Computed values

PET-MAD (a learned potential) predicts that chemisorbed oxygen on Ag(111) dosed at 400 K with 30 L of O₂ has an E_ads of the last O atoms of -1.42 eV and an integral adsorption energy per O atom of -1.43 eV.